Relaxed structures from a DFT study of the reaction N2H4* + Cl* → NH2NH* + HCl* on Mo(321) precovered with 7.2 Cl per nm²

They can include metastable forms and reference structures, such as a clean host or a free molecule. Learned potentials proposed many of the starting structures, and made any amorphous part.

A slab (Cl8Mo66), relaxed in rev-vdW-DF2 with the first 30 atoms held:
74
Lattice="9.9571 0 0 -1.9914 11.1768 0 0 0 25" pbc="T T F"
Mo 0 0 6
Mo 7.966 1.863 6
Mo 5.974 3.726 6
Mo 3.983 5.588 6
Mo 1.991 7.451 6
Mo 0 9.314 6
Mo 2.987 0.532 6.841
Mo 0.996 2.395 6.841
Mo 8.961 4.258 6.841
Mo 6.97 6.121 6.841
Mo 4.978 7.983 6.841
Mo 2.987 9.846 6.841
Mo 5.974 1.065 7.683
Mo 3.983 2.927 7.683
Mo 1.991 4.79 7.683
Mo 0 6.653 7.683
Mo 7.966 8.516 7.683
Mo 5.974 10.379 7.683
Mo 8.961 1.597 8.525
Mo 6.97 3.46 8.525
Mo 4.978 5.322 8.525
Mo 2.987 7.185 8.525
Mo 0.996 9.048 8.525
Mo -0.996 10.911 8.525
Mo 3.983 0.266 9.366
Mo 1.991 2.129 9.366
Mo 0 3.992 9.366
Mo 7.966 5.854 9.366
Mo 5.974 7.717 9.366
Mo 3.983 9.58 9.366
Mo 6.98 0.807 10.232
Mo 5.003 2.661 10.207
Mo 3.002 4.538 10.232
Mo 1.017 6.388 10.21
Mo -0.979 8.262 10.213
Mo 6.994 10.122 10.204
Mo 0.048 1.309 11.063
Mo 8.002 3.171 11.079
Mo 6.013 5.025 11.065
Mo 4.015 6.902 11.074
Mo 2.038 8.756 11.062
Mo 0.04 10.634 11.072
Mo 6.987 7.455 11.796
Mo 4.995 0.017 11.87
Mo 3.002 1.864 11.896
Mo 1.01 3.748 11.872
Mo -0.986 5.582 11.899
Mo 4.996 9.302 11.905
Mo 7.972 0.451 12.717
Mo 3.999 4.177 12.707
Mo -0.008 7.909 12.704
Mo 5.963 2.307 12.831
Mo 1.964 6.056 12.827
Mo 7.973 9.781 12.78
Mo 0.997 1.212 13.51
Mo 8.967 2.899 13.471
Mo 6.962 4.942 13.495
Mo 4.987 6.621 13.489
Mo 2.969 8.668 13.505
Mo 1.009 10.343 13.47
Mo 6.031 8.922 14.249
Mo 4.001 1.575 14.345
Mo 7.93 7.189 14.308
Mo 1.903 3.421 14.358
Mo -0.021 5.302 14.369
Mo 3.936 10.85 14.405
Cl 7.06 3.094 15.119
Cl 3.061 6.828 15.136
Cl -0.904 10.544 15.127
Cl 3.734 3.38 16
Cl 5.528 10.128 16.234
Cl -0.732 6.889 16.268
Cl 4.63 0.326 16.378
Cl 0.59 3.954 16.358
